[r2SCAN molecular dynamics] initially bare Si(100), with buckled dimers (p(2×2)), after adding 10.2 Cl per nm², one impact of a neutral 50 eV Ar atom, incident along the normal, aimed at a point 0.1 Å from the middle of the widest gap between the top atoms, on a line that passes 0.29 Å from Cl 1.1 Å below the top and 0.60 Å from Si 3.0 Å below the top, slab at 0 K (remark: one trajectory, not a mean): projectile–Cl distance of closest approach = 1.36 Å, projectile–Si distance of closest approach = 2.93 Å, maximum Si recoil energy in the slab = 16.47 eV, maximum Cl recoil energy in the slab = 33.74 eV
[HSE06 ΔSCF on r2SCAN+rVV10 geometries] bare, unpassivated (001) surface of the monoclinic polymorph of HfO₂, Cl atom (bonded to 2 Hf of the surface) of reacted SiCl4 (split into Cl3Si (on Hf and O) and Cl (on Hf)), adsorbate coverage of 0.95 per nm² (remark: its lab check passed, but had no case like this; the surface is metastable, as it has a lower form; includes a rearrangement of the slab; other products may be lower): Cl 2p3/2 core ionization energy (relative to the vacuum level of the surface with no adsorbate, calibrated using one experimental peak) = 204.73 eV
[PBEsol] one adsorbed N atom on an Hf(0001) substrate: d_TS(ad–Hf), shortest, lowest-barrier hop = 2.00 Å, saddle-point height over the outermost atom of the clean surface, lowest-energy hopping path = 0.60 Å, absolute value of the Hirshfeld-projected spin moment on the adatom, easiest-hop TS = 0.00 Bohr magnetons
[r2SCAN] O on C's site with added H near the interface of nitrided SiO2 on the polar faces of 4H-SiC, 4H-SiC (0001) Si-face/SiO₂ after nitridation, interface 1, 3.3 Å into the 4H-SiC (remark: one site in one model; not checked against measurements): energy change on passivation with the atomic chemical potential set by H₂ molecules and the Fermi level at the center of the 4H-SiC bandgap (negative if energy is released) = 0.14 eV
[harmonic transition-state theory on rev-vdW-DF2] TaI₅* → TaI₄* + I* step on TaSi₂(101̄2) with Si termination and 6.5 I per nm² preadsorbed, surface cell area 1.53 nm² (remark: this method missed its lab check on clean surfaces' barriers; the surface itself rearranges; an adsorbed state may be short-lived; it may split as it lands; the search may have missed a lower arrangement of the layer; the barrier may be too low, as DFT didn't follow the whole path; may be too fast, as any rise to the separated fragments isn't counted): decadic logarithm of the forward rate coefficient in s⁻¹ at 200 °C = 0.1, decadic logarithm of the forward rate coefficient in s⁻¹ at 300 °C = 2.4, decadic logarithm of the forward rate coefficient in s⁻¹ at 400 °C = 3.9
[TASK] N_O defect near the interface between amorphous HfO₂ and the amorphous InGaZn₄O₇ beneath it, 0.8 Å from interface 2 in a-InGaZn₄O₇, coordinated by 1 Hf, 1 In and 2 Zn (remark: one site in one model; includes a wider rearrangement of the stack; the same calculation in HSE06 missed its lab check): effective U for charge state 0 = -0.17 eV
[harmonic transition-state theory on r2SCAN+rVV10//rev-vdW-DF2] reaction Rh(EtCp)(CO)2* → Rh(EtCp)(CO)* + CO* on Rh(111) precovered with 5.7 NH per nm², surface cell area 1.57 nm² (remark: the same calculation in rev-vdW-DF2 missed its lab check on clean surfaces' barriers; the slab's lower magnetic state isn't used; may be too fast, as any rise to the separated fragments isn't counted): decadic logarithm of the forward rate coefficient in s⁻¹ at 200 °C = 11.3, decadic logarithm of the forward rate coefficient in s⁻¹ at 300 °C = 11.6, decadic logarithm of the forward rate coefficient in s⁻¹ at 400 °C = 11.8, log10(reaction probability per collision from the gas) at 300 °C, site blocking by the layer ignored = 0.0
[RPBE] Si at the coincidence-lattice interface of Ru(0001) on Ti(0001), one solute per 1.01 nm² of interface, lattice-matched at 16:13 surface cells with a 13.9° twist, mismatch strain of 2.2% and 2.2% taken up by Ti (remark: the same calculation in r2SCAN missed its lab check; an idealized interface, with no sites tried inside the Ti; a lower structure may exist; the conductor would break within itself first): Rice-Wang embrittlement energy per solute atom, signed negative for embrittlers and positive for cohesion enhancers, solute ending up on the Ru fracture surface = -0.48 eV